Simulation summary

1. NaBi6O20As4 in P-1: r2SCAN meta-GGA plasma energy 0.49 eV, Fermi-surface rms average of vF 0.69 ×10⁵ m/s, ρλ 154 ×10⁻¹⁶ Ω m², lowest Drude plasma frequency 0.39 eV, largest intraband plasma frequency 0.58 eV, ρλ along the most favorable axis 113 ×10⁻¹⁶ Ω m²
2. Ga5IrLa in P4/mmm: r2SCAN meta-GGA plasma energy 4.84 eV, Fermi-surface rms average of vF 7.60 ×10⁵ m/s, ρλ 16.7 ×10⁻¹⁶ Ω m², lowest Drude plasma frequency 3.82 eV, largest intraband plasma frequency 5.28 eV, ρλ along the most favorable axis 14.1 ×10⁻¹⁶ Ω m²
3. InAu5La6 in Immm: r2SCAN meta-GGA plasma energy 3.66 eV, Fermi-surface rms average of vF 4.40 ×10⁵ m/s, ρλ 17.6 ×10⁻¹⁶ Ω m², lowest Drude plasma frequency 3.40 eV, largest intraband plasma frequency 3.95 eV, ρλ along the most favorable axis 14.9 ×10⁻¹⁶ Ω m²
4. NdCe5N6 in C2/m: r2SCAN meta-GGA plasma energy 2.81 eV, Fermi-surface rms average of vF 2.36 ×10⁵ m/s, ρλ 21.1 ×10⁻¹⁶ Ω m², lowest Drude plasma frequency 2.65 eV, largest intraband plasma frequency 2.91 eV, ρλ along the most favorable axis 20.1 ×10⁻¹⁶ Ω m²
5. GaCrMn2 in P4/mmm: r2SCAN meta-GGA plasma energy 4.62 eV, Fermi-surface rms average of vF 5.16 ×10⁵ m/s, ρλ 13.4 ×10⁻¹⁶ Ω m², lowest Drude plasma frequency 4.05 eV, largest intraband plasma frequency 5.59 eV, ρλ along the most favorable axis 9.82 ×10⁻¹⁶ Ω m²
6. Y6Ge2SbS3 in C2/m: r2SCAN meta-GGA plasma energy 3.11 eV, Fermi-surface rms average of vF 7.04 ×10⁵ m/s, ρλ 36.9 ×10⁻¹⁶ Ω m², lowest Drude plasma frequency 2.64 eV, largest intraband plasma frequency 3.45 eV, ρλ along the most favorable axis 31.2 ×10⁻¹⁶ Ω m²
7. TiCrRhZn in F-43m: r2SCAN meta-GGA plasma energy 1.63 eV, Fermi-surface rms average of vF 5.12 ×10⁵ m/s, ρλ 97.0 ×10⁻¹⁶ Ω m², transport spin polarization Pt 100 %
8. Pd2Au6Bi in C2/m: r2SCAN meta-GGA plasma energy 5.03 eV, Fermi-surface rms average of vF 7.37 ×10⁵ m/s, ρλ 15.1 ×10⁻¹⁶ Ω m², lowest Drude plasma frequency 4.23 eV, largest intraband plasma frequency 5.61 eV, ρλ along the most favorable axis 12.5 ×10⁻¹⁶ Ω m²
9. La2Fe2Al in P4/mbm: r2SCAN meta-GGA plasma energy 3.52 eV, Fermi-surface rms average of vF 3.82 ×10⁵ m/s, ρλ 15.9 ×10⁻¹⁶ Ω m², lowest Drude plasma frequency 3.21 eV, largest intraband plasma frequency 4.06 eV, ρλ along the most favorable axis 11.8 ×10⁻¹⁶ Ω m²
10. La3Mg2Ge4 in C2/m: r2SCAN meta-GGA plasma energy 2.36 eV, Fermi-surface rms average of vF 4.36 ×10⁵ m/s, ρλ 41.3 ×10⁻¹⁶ Ω m², lowest Drude plasma frequency 1.60 eV, largest intraband plasma frequency 3.14 eV, ρλ along the most favorable axis 28.2 ×10⁻¹⁶ Ω m²
11. AlIrRuV in F-43m: r2SCAN meta-GGA plasma energy 2.33 eV, Fermi-surface rms average of vF 2.11 ×10⁵ m/s, ρλ 19.6 ×10⁻¹⁶ Ω m², transport spin polarization Pt 100 %
12. RhFeCr2N in Pmm2: r2SCAN meta-GGA plasma energy 2.97 eV, Fermi-surface rms average of vF 2.52 ×10⁵ m/s, ρλ 15.5 ×10⁻¹⁶ Ω m², lowest Drude plasma frequency 2.35 eV, largest intraband plasma frequency 3.31 eV, ρλ along the most favorable axis 11.1 ×10⁻¹⁶ Ω m²
13. SnLa3O in C2/m: r2SCAN+rVV10 plasma energy 2.66 eV, Fermi-surface rms average of vF 3.64 ×10⁵ m/s, ρλ 26.5 ×10⁻¹⁶ Ω m², lowest Drude plasma frequency 2.43 eV, largest intraband plasma frequency 2.96 eV, ρλ along the most favorable axis 21.2 ×10⁻¹⁶ Ω m²
14. C15 Rh2Ca: r2SCAN meta-GGA plasma energy 4.75 eV, Fermi-surface rms average of vF 3.61 ×10⁵ m/s, ρλ 9.30 ×10⁻¹⁶ Ω m²
15. NaCl-type samarium bismuthide: r2SCAN+rVV10 plasma energy 2.37 eV, Fermi-surface rms average of vF 7.62 ×10⁵ m/s, ρλ 67.9 ×10⁻¹⁶ Ω m²
16. Al2Cu3Lu in Cmmm: r2SCAN meta-GGA plasma energy 5.75 eV, Fermi-surface rms average of vF 7.42 ×10⁵ m/s, ρλ 11.6 ×10⁻¹⁶ Ω m², lowest Drude plasma frequency 5.69 eV, largest intraband plasma frequency 5.82 eV, ρλ along the most favorable axis 11.2 ×10⁻¹⁶ Ω m²